Calculated properties

crystal, space group, case, method, remark, result
orthorhombic Ca2CdO3, "Immm, #71", -, DFT (PBEsol), -, εs 16.6
rhombohedral ordered Mg0.25Cd0.25Zn0.5O, "R3m, #160", -, DFT (PBEsol), -, hole conductivity effective mass (directional harmonic mean) 0.527 m₀; VRH shear modulus G 30.82 GPa; Hill-averaged Young's modulus 85.40 GPa; elastic stiffness constant C11 175.0 GPa; elastic stiffness constant C12 95.31 GPa
tetragonal Al4RuZr5, "P4/mmm, #123", -, MS-PBEl, -, calculated band gap Eg 0.00 eV
cubic AgCu4Ti, "F-43m, #216", +3% [001]/[110] shear strain, PET-OMat-S (machine-learned potential), without LO-TO splitting, highest phonon wavenumber at q = 0 (without LO–TO splitting) 352 1/cm
hexagonal B2CaCu3, "P6/mmm, #191", -, DFT-LDA, -, atomic volume 11.3 Å3/atom
rhombohedral ClCsHRb, "R3m, #160", under biaxial strain of -0.8% in the (0001) plane, PET-OMat-S (machine-learned potential), -, lowest q = 0 optical phonon frequency ν_opt (minus sign if imaginary) 45.41 1/cm
monoclinic Br3HgLi, "C2/m, #12", -, HSE06+D3(BJ), -, lowest q = 0 optical phonon frequency ν_opt (minus sign if imaginary) 16.07 1/cm
tetragonal ordered IrIn0.5Al0.5, "P4/mmm, #123", -, HSE06 hybrid DFT, -, electronic density of states near the Fermi level (within about 0.2 eV) 0.265 states/eV per atom; Fermi-surface average of vF 8.050 10⁵ m/s; VRH shear modulus G 99.22 GPa; Hill-averaged Young's modulus 259.1 GPa; elastic stiffness constant C11 394.2 GPa; elastic stiffness constant C12 108.4 GPa